Computed values

Q: What does r2SCAN give for Ru2NiPt3Al6 (#8)?
A: The mean distance from Ni to its 14 nearest neighbours is 2.759 Å and the mean distance from Pt to its 14 nearest neighbours is 2.779 Å.